Calculated properties

Task: estimate the rev-vdW-DF2 result for the reaction Pt(CH3)3(Cp)* → Pt(cyclo[CCHCHCHCH])(CH3)3* + H* on Si-terminated PtSi(011) (axes b < a < c) precovered with 15.8 Si per nm² (1.58 nm² cell) (remark: this method missed its lab check on clean surfaces' barriers; the search may have missed a lower arrangement of the layer; the barrier may be far too high, as the top wasn't joined to the reactant; no saddle, as the path falls straight to the products).
Answer: E_a along the proposed path (from the adsorbed reactant) 0.73 eV and top of the proposed energy profile, with the gas-phase reactant as the zero of energy 0.10 eV

Task: estimate the RPBE//rev-vdW-DF2 result for the reaction Al(CH3)3* → Al(CH3)2* + CH3* on Al-terminated γ-TiAl(110) precovered with 3.7 CH3CH(CH3)O per nm² (1.37 nm² cell) (remark: an adsorbed state may be short-lived; it may split as it lands; the layer rearranges into a higher form than its reference, and a lower one may exist; the search may have missed a lower arrangement of the layer; the barrier may be far too high, as the top wasn't joined to the reactant; no saddle, as the path falls straight to the products; the reactant is unbound in this method, so this means little).
Answer: E_a along the proposed path (from the adsorbed reactant) 1.77 eV

Task: estimate the RPBE//rev-vdW-DF2 result for the reaction IrCp(CO)2* → Ir(CO)2* + (Cp)* on Ir(111) precovered with 5.6 NH per nm² (1.61 nm² cell) (remark: the layer rearranges into a lower form than its reference; the layer has a lower arrangement that the search missed; the barrier may be too high, as the path starts above the reactants' lowest state; counts from the reactant's rearranged layer; the top may be too high, as its layer is in a higher form than the reactant's; the search may have missed a lower arrangement of the layer; no saddle was found on the path).
Answer: E_a along the proposed path (from the adsorbed reactant) 2.36 eV

Q: What does RPBE//rev-vdW-DF2 give for *SiH₃N(CH₃)₂ decomposition to *N(CH₃)₂ + *SiH₃ over the Si-terminated (111) facet of CoSi₂ already covered by 9.0 Cl adatoms per nm² (1.12 nm² cell) (remark: the surface itself rearranges; the layer rearranges into a higher form than its reference, and a lower one may exist; may include a further rebuilding of the surface; a lower path may have been missed; no saddle, and the path may rise further; the reactant is unbound in this method, so this means little)?
A: The E_a along the proposed path (from the adsorbed reactant) is 3.03 eV.